Task: estimate the LAK on r2SCAN geometries result for an O atom (bonded to 3 In and 1 Zn; 2.86 Å from the defect) at an O vacancy (charge +2; the missing O was bonded to 2 In and 1 Zn; nearest metals In at 2.3 Å, Zn at 2.4 Å, In at 2.6 Å, Zn at 2.9 Å and In at 3.1 Å) in amorphous InGaZnO_x (In/Ga/Zn molar ratio 4/1/1) (remark: such values missed their lab check; a learned potential made the glass).
Answer: C_Q(¹⁷O) -1.61 MHz

Q: What does HSE06 on r2SCAN geometries give for an O atom (bonded to 3 In; 3.33 Å from the defect) at interstitial H (charge -1; as a hydroxyl; nearest metals Ga at 2.5 Å, In at 2.7 Å, In at 2.9 Å, In at 2.9 Å and In at 3.0 Å) in amorphous In-Ga-Zn oxide (In:Ga:Zn = 3:2:1) (remark: such values missed their lab check; a learned potential made the glass; it may ionize in a larger cell; metals trap two of the electrons, and in HSE06 such forms are almost never as stable as charge +1; includes a lasting rearrangement of the glass)?
A: The C_Q(¹⁷O) is 5.76 MHz.

Task: estimate the HSE06 on r2SCAN geometries result for an O atom (bonded to 1 In, 1 Ga and 1 Zn; 3.76 Å from the defect) at interstitial H (charge -1; as H on metal; nearest metals Zn at 1.6 Å, Ga at 1.7 Å, Zn at 3.0 Å, Ga at 3.2 Å and In at 3.3 Å) in amorphous InGaZnO4 (cooled at 3 K/ps) (remark: such values missed their lab check; a learned potential made the glass; usually not the lowest form at this charge).
Answer: C_Q(¹⁷O) 6.60 MHz

Q: What does HSE06 on r2SCAN geometries give for an O atom (bonded to 2 Ga and 2 Zn; 3.08 Å from the defect) at an O vacancy with one H 3.6 Å away (charge -1; as H on metal; the missing O was bonded to 2 Ga and 1 Zn; the metals nearest to the vacant site are Ga at 1.5 Å, Ga at 1.6 Å, Zn at 2.1 Å, Ga at 3.2 Å and Ga at 3.2 Å) in gallium zinc oxide (amorphous, 2 Ga per 1 Zn) (remark: such values missed their lab check; a learned potential made the glass; metals trap two of the electrons; includes a lasting rearrangement of the glass)?
A: The C_Q(¹⁷O) is -3.10 MHz.